r²SCAN gives P_O (5-fold site) in Ca5Ir3O12 (P-62m, no. 189) (1-in-24 replacement) (remark: doubtful: the average over energy may be far from the value at the Fermi level itself, and can even change the other way) a density of states within about 0.4 eV of the Fermi level of 0.492 states/eV per atom.
r2SCAN+rVV10 predicts that V2NbMoTe8 (Pmm2) has a density of states within about 0.4 eV of the Fermi level of 0.411 states/eV per atom, a spin polarisation near the Fermi level of 10.32 % and a largest spin moment on one atom of 1.310 μB.
HISS gives neutral V_Al (site 1 of 2) in GaAl4Se7 (Pmn2_1, no. 31) (24 atoms/cell) (remark: doubtful: the average over energy may be far from the value at the Fermi level itself, and can even change the other way) a density of states within about 0.4 eV of the Fermi level of 0.118 states/eV per atom.
MS1 gives Ir_Pt in YbPt3 (Pm-3m, no. 221) (1-in-24 replacement) (remark: 4f moments left out) a density of states within about 0.4 eV of the Fermi level of 0.737 states/eV per atom, a net spin moment of the cell of 0.003 μB and a largest spin moment on one atom of 0.000 μB.
PBEsol gives Ru substituting for In in φ-AgIn2 (I4/mcm) (25% Ru) a density of states within about 0.4 eV of the Fermi level of 0.535 states/eV per atom.
LDA predicts that neutral Cs_i in Cs2HgF6 (Fm-3m, no. 225) (36 atoms/cell) has a density of states within about 0.4 eV of the Fermi level of 0.553 states/eV per atom.
HSE06 gives Mo substituting for V in VSiSb (P4/nmm) (1 in 8) a density of states within about 0.4 eV of the Fermi level of 0.141 states/eV per atom.
HSE06 predicts that SrLa2Mg3Pd6Hg3 (F222, no. 22) has a density of states within about 0.4 eV of the Fermi level of 0.415 states/eV per atom.
HISS gives TaPt2 (Pnma, no. 62) a density of states within about 0.4 eV of the Fermi level of 0.372 states/eV per atom.
HSE06 predicts that neutral V_Pb in Sr2PbGe2 (Cmmm, no. 65) (30 atoms/cell) has a density of states within about 0.4 eV of the Fermi level of 0.356 states/eV per atom.
r2SCAN+SOC gives WAl12 (Im-3, no. 204) (remark: doubtful) a density of states within about 0.4 eV of the Fermi level of 0.303 states/eV per atom.
HSE06 predicts that a neutral Ba vacancy in Ba2ScP2 (C2/c) (30-atom cell) has a density of states within about 0.4 eV of the Fermi level of 0.495 states/eV per atom.